Simulation summary

We ran transition-state theory on rev-vdW-DF2//r2SCAN+rVV10 on the reaction [C5H14NSi]* + SiH2(NEt2)2 → NEt2* + [C5H14NSi]SiH2(NEt2)* (SiH2(NEt2)2 = bis(diethylamino)silane) at a full inhibitor layer of (dimethylamino)trimethylsilane (bound by SiMe3(NMe2) → SiC5H14N* + ½ H2; 2.0 per nm²) on bare Mo(110) (1.54 nm² cell, gas at 10 Pa) (remark: not checked against measurements; from a constrained structure, not a true saddle; with estimated vibrations) and found that its log10 of the first-order rate constant for reaction of the adsorbed species, in s⁻¹, at 250 °C is -20.0.
When the reaction MoO2Cl2 → MoO2Cl* + Cl* at a full inhibitor layer of (dimethylamino)trimethylsilane (bound by SiMe3(NMe2) + H* → SiC3H9* + C2H7N; 2.5 per nm²) on a-HfO₂ slab with 6.7 surface OH per nm² (at a gas pressure of 10 Pa, in a 1.19 nm² simulation cell) is calculated with transition-state theory on rev-vdW-DF2//r2SCAN+rVV10 (remark: not checked against measurements; one patch of a glass that a learned potential made; with estimated vibrations), the log10 of the first-order rate constant for reaction of the adsorbed species, in s⁻¹, at 400 °C is 3.4.
When one W atom on a free-standing 1H-MoTe₂ sheet with an O impurity on one Te site of the upper surface (deposited from above, final relaxed position, 63 atoms in the periodic sheet) is calculated with HSE06+rVV10 on r2SCAN+rVV10 geometries, the highest occupied molecular orbital (HOMO) energy with respect to the vacuum on the atom's side of the sheet is -5.12 eV and the energy of the lowest unoccupied state referenced to the atom-side vacuum level is -4.06 eV.
When the N–N complex (Nᵢ–Nᵢ) in 4H-silicon carbide (space group No. 186) (4H polytype, charge 0, on the C site with 4 Si at 1.89 Å, atom: Si with 2 N at 1.65 to 1.70 Å and 2 C at 1.79 to 1.82 Å, 1.7 Å from the defect) is calculated with PBEsol ΔSCF on r2SCAN geometries (remark: such values missed their lab check; the frozen core may make Si's shifts 10 to 20% too large), the ΔEB(Si 2p) relative to the same site in the perfect lattice is -0.23 eV and the Si 2p XPS chemical shift vs. the mean of all silicon sites in the defect-free crystal is -0.21 eV.
When the second transition state in the aqueous cleavage of the Ga-N bond of [Ga(OH)3-NH2]⁻ (a cluster model of GaN in an alkali) by H2O2 (keeping its O-O bond) (3 further explicit waters, etchant at 1 mol/L, a path on which the metal first binds the new group; at this point: Ga-N breaks) is calculated with ωB97M-V/SMD//B3LYP-D4, the Ga-N WBO (bond to leaving group) is 0.10, the IAO-derived charge of the gallium center is 1.29 e and the IAO charge on the leaving N is -0.84 e.
When the Σ13 (31-40) twin boundary in WC-type TaN is calculated with GGA-PBEsol (remark: not checked against measurements; a lower structure may exist), the work of separation of the interface is 4.67 J m-2.
We ran transition-state theory on ωB97M-V//r2SCAN+rVV10 on the reaction O-H* + MoOF4 → O-MoOF3* + HF on a-Ta₂O₅ slab with 4.7 surface OH per nm² (at a gas pressure of 10 Pa, in a 1.27 nm² simulation cell) (remark: not checked against measurements; one patch of a glass that a learned potential made; the slab has a lower form; with estimated vibrations) and found that its Ea,des of the gaseous product at 250 °C (Arrhenius) is 0.57 eV and its log10(k_des/s⁻¹) of the gaseous product at 250 °C is 11.9.
When wurtzite AlN with Mg on 25% of the cation sites and W on 8.33% of the cation sites (stress-free, one quasi-random Al32Mg12W4N48 cell) is calculated with GGA-PBEsol (remark: the gap is narrow, which makes responses unsure), the static dielectric constant perpendicular to c at fixed strain is 10.25 and the static k value along c at fixed strain is 12.50.
We ran LAK + Boltzmann transport with a constant mean free path on 9R lithium (geometry optimized at the r²SCAN level) (remark: the same calculation in r2SCAN missed its lab check) and found that its 1/(e·abs(mean RH)) at 295 K is 6.54 ×10²² cm⁻³ and its μH(295 K) per nm of mean free path is 0.965 cm2/V·s.
When the band of the bend of OH bonded to Hf and Si (one mode per cell) at the reacting site after the step O-H* + HfCl4 → O-HfCl3* + HCl on Q³ α-cristobalite SiO₂(101) surface (4.9 SiOH nm⁻²) (slab model with a cell area of 1.6 nm²) is calculated with r2SCAN+rVV10 (remark: such values missed their lab check in r2SCAN+rVV10; the product may have lower forms), the harmonic frequency ω is 1136 cm-1 and the vibrational wavenumber in the harmonic approximation with hydrogen exchanged for deuterium is 870 cm-1.
When the electron-induced dipolar dissociation of gaseous NbI₂ into I⁻ and NbI⁺ is calculated with r2SCAN-D4//ωB97X-D3(BJ) (remark: not checked against measurements), the thermochemical reaction threshold ΔE(0 K) is 7.57 eV.
We ran RPBE//rev-vdW-DF2 on Al(CH₃)₂ClI* + ScI₂* → Al(CH₃)ClI* + Sc(CH₃)I₂* on Al₃Sc(111) (Al/Sc termination) (remark: close to its periodic image, so may depend on the cell's size; the barrier may be too low, as DFT didn't follow the whole path; a lower minimum lies just before the saddle; only an estimate, as no saddle converged) and found that its activation energy relative to the separately adsorbed reactants is 1.18 eV.
When an O atom (bonded to 3 In; 2.87 Å from the defect) at an O vacancy holding one H (charge +1; as H on metal; the missing O was bonded to 3 In; nearest metals In at 1.8 Å, In at 2.2 Å, In at 2.3 Å, In at 3.2 Å and In at 3.6 Å) in amorphous oxide with a metal composition of In:Ga:Zn = 10:1:1 is calculated with HSE06 on r2SCAN geometries (remark: such values missed their lab check; a learned potential made the glass), the NQCC C_Q for ¹⁷O is 4.37 MHz.
When antimony replacing indium at the intrinsic stacking fault on the (111) plane in indium phosphide (InP) (space group No. 216) (charge q = 0, vs. the same site in the bulk crystal) is calculated with r2SCAN (VASP) (remark: not checked against measurements), the E_seg (hexagonal stacking, 0.4 Å from the fault midplane toward the cation face) is -0.103 eV, the site energy E_site in hexagonal (ABA) stacking at a distance of 3.0 Å from the central plane of the fault in the anion-face direction is -0.026 eV, the site energy at 3.9 Å from the fault center toward the cation face (cubic stacking) is -0.070 eV and the site energy at 10.7 Å from the fault center toward the cation face (cubic stacking) is -0.002 eV.
When gaseous SnBr3I⁻ (doublet, anion of: tribromoiodotin) is calculated with ωB97X-D3(BJ), the length of the shortest bond between central Sn and ligand Br is 2.541 angstrom, the longest center-to-ligand Sn–Br distance is 2.623 angstrom, the R_Sn–I is 2.864 angstrom, the smallest bromine–tin–bromine angle is 100 °, the largest bromine–tin–bromine bond angle is 102 ° and the smallest Br–Sn–I valence angle is 104 °.
When Cu on the Ga site (CuGa) in wurtzite gallium nitride (space group No. 186) (spin-3/2 defect with charge +1 in a roughly C_3v configuration) is calculated with r2SCAN on HSE06 geometries, the total copper spin population is 0.84 electrons, the total gallium spin population is -0.01 electrons and the total nitrogen spin population is 2.17 electrons.
When the isolated neutral B–Sb diatomic system (lowest electronic state found, relative to the separated-atom limit) is calculated with scalar-relativistic PBE0 (remark: not checked against measurements), the V(r = 0.125 Å) is 11573.5 eV, the V(r = 0.15 Å) is 8436.9 eV, the V(r = 0.2 Å) is 4962.9 eV, the V(r = 0.25 Å) is 3116.3 eV, the V(r = 0.3 Å) is 2049.3 eV and the V(r = 0.35 Å) is 1412.2 eV.
We ran PBE0-D3(BJ)//ωB97X-D3(BJ) on the gas-phase dissociation CoMe(CO)2 → Co(CO)2 + CH3 (remark: not checked against measurements; the double hybrid and the other functionals disagree) and found that its bond dissociation energy D_0 is 1.93 eV.
We ran rev-vdW-DF2 on an ordered monolayer of the alkyne C14H26 (Ge-H* + R-C≡CH → Ge-CH=CHR*, R = dodecyl) on Ge(100)-(2×1), with one H on each dimer atom (3.13 molecules per nm², 1 per cell) (remark: this kind of calculation missed its lab check; such changes were mostly too negative) and found that its ΔΦ (vacuum level shift, no band bending) is -0.78 eV.
When Ba1 Rh2 Si2 (space group No. 14) (r2SCAN-relaxed structure, b < c < a) is calculated with r²SCAN, the mean Fermi velocity vF is 3.75 ×10⁵ m/s.
When the reaction AlHMe2 → AlMe2* + H* (AlHMe2 = hydridodimethylaluminium) on clean TiN(100) surface (1.16 nm² periodic slab model) is calculated with r2SCAN+rVV10 (remark: this method missed its lab check on barriers), the Ea from the adsorbed state is 1.86 eV and the ETS − E(separated reactants) is -0.72 eV.
We ran r2SCAN with a full core hole on an O atom (neighbours Ga at 1.96 Å (which has 5 O), Zn at 2.00 Å (4 O), In at 2.03 Å (5 O)) in amorphous InGaZnO4 of low density (5.24 g/cm³) (defect-free, quenched sample 2, 1 eV broadening, energy scale calibrated to ZnO's measured peak) (remark: such values missed their lab check; a learned potential made the glass) and found that its O K-edge onset energy (σ = 0.25 Mb) is 530.65 eV, its O K-edge XAS intensity-weighted average energy (IWAE, 528–548 eV) is 538.69 eV, its E_peak (O K-edge XAS, peak 1 of 3) is 534.3 eV, its energy of the 2nd of 3 peaks in the O K-edge XANES is 538.7 eV and its position of the 3rd of 3 oxygen K-edge X-ray absorption peaks is 540.2 eV.
When a regular Zn-O bond near the interface of amorphous SiO2 on amorphous InGaZnO4 (0.6 Å into the amorphous SiO2 from interface 1, total charge 0, reaction: Zn-O + H2 → Zn-H + H-O) is calculated with r2SCAN+rVV10 (remark: one path at one site in one model; not checked against measurements), the ΔEIS vs. neutral site + H₂(g) is -0.13 eV, the ETS − E(site⁰) − E(H₂, gas) is 2.27 eV and the energy of the final state with respect to the neutral site plus free H₂ is 1.97 eV.
We ran r2SCAN-D4//ωB97X-D3(BJ) on electron-impact ion-pair formation from gas-phase Nb(OH)₃ yielding Nb(OH)₂⁺ and OH⁻ (remark: not checked against measurements; a ground state's spin is unsure) and found that its thermochemical reaction threshold ΔE(0 K) is 9.95 eV.
We ran transition-state theory on ωB97M-V//r2SCAN+rVV10 on the reaction O-H* + HfCl4 → O-HfCl3* + HCl at a full inhibitor layer of aniline (bound by aniline + OH* → C6H6N* + H2O; 2.3 per nm²) on hydroxylated m-ZrO₂(1̄11) with 4.5 × 10¹⁴ bridging OH/cm² (at a gas pressure of 10 Pa, in a 1.33 nm² simulation cell) (remark: not checked against measurements; an unconfirmed saddle; with estimated vibrations) and found that its log10 of the reactive sticking probability at 250 °C is 0.0.
We ran HSE06 on r2SCAN+rVV10 geometries on polar orthorhombic (Pca21) Hf0.5Zr0.5O2 with Ca on 3.12% of the cation sites and compensating vacancies on 1.56% of the O sites (clamped to the polar phase's (001) plane at -2% biaxial strain, in its own lowest orientation, one quasi-random Zr16Hf15CaO63 cell) (remark: not checked against measurements) and found that its calculated energy band gap (counting any defect levels) is 5.16 eV.
We ran RPBE//rev-vdW-DF2 on the transfer of CH₃ from adsorbed Si(CH₃)₂(OC(CH₃)(CHC(CH₃)(O))) to the Ru(0001) surface to leave adsorbed Si(CH₃)(OC(CH₃)(CHC(CH₃)(O))) and found that its ETS − EIS, with the adsorbed reactant as initial state is 0.28 eV.
We ran detailed balance with unit sticking on r2SCAN+rVV10//rev-vdW-DF2 on CH2NH adsorbed on Ni(111) (remark: the same calculation in rev-vdW-DF2 missed its lab check on binding energies) and found that its log₁₀ of the desorption rate coefficient in s⁻¹ at 200 °C is 0.7, its log₁₀ of the desorption rate coefficient in s⁻¹ at 300 °C is 3.6 and its log₁₀ of the desorption rate coefficient in s⁻¹ at 400 °C is 5.6.
When interstitial Mo inside the layer in free-standing monolayer MoSSe (Janus 2H) is calculated with HSE, the most stable charge state for EF at midgap is 0.00 e, the upper limit of the stable charge-state range is 1 e and the lowest stable charge state is -1 e.
When the gas-phase fragmentation reaction [InCl₂(AsH₃)]⁺ → [AsH₃]⁺ + InCl₂ is calculated with ωB97M-V//ωB97X-D3(BJ) (remark: not checked against measurements), the fragmentation energy at 0 K is 3.04 eV.
We ran r²SCAN on an O atom (neighbours Ga at 1.95 Å (which has 4 O), Zn at 2.05 Å (4 O), Ga at 2.14 Å (3 O), Ga at 2.19 Å (5 O); 2.92 Å from the defect) at an O vacancy (charge 0; the missing O was bonded to 2 Ga and 1 Zn; nearest metals Ga at 1.5 Å, Ga at 1.8 Å, Ga at 3.2 Å, Zn at 3.3 Å and Zn at 3.4 Å) in amorphous In-Ga-Zn oxide (In:Ga:Zn = 1:1:2) (remark: not checked against measurements; a learned potential made the glass; includes a lasting rearrangement of the glass; with the core hole its sign may differ) and found that its initial-state contribution to the O 1s binding energy shift from the average over O atoms in the defect-free film is 0.97 eV and its initial-state oxygen 1s core-electron binding energy minus that of the same atom without the defect is 0.46 eV.
We ran HSE06-D3(BJ)//r2SCAN+rVV10 with a ωB97M-V cluster correction on the etch step (*N)2(*NH)SiF + HF(g) + HF(g) → (*N)2SiF2···*NH2 + HF(g) (HF adding across the Si-N back bond (to *NH), with a second HF as the proton's relay) on β-Si₃N₄(0001) with 6.0 × 10¹⁴ OH/cm² and 6.0 × 10¹⁴ NH/cm² (lateral cell size: 1.50 nm²) (remark: not checked against measurements; the surface is metastable, as it has a lower form) and found that its ΔE_ads of the co-adsorbed reactant pair (negative if favorable) is -1.00 eV, its ΣE(isolated products) − ΣE(isolated reactants) is 0.31 eV, its adsorbed product complex energy with respect to the isolated reactants is -0.28 eV and its desorption energy of the gas-phase product is 0.59 eV.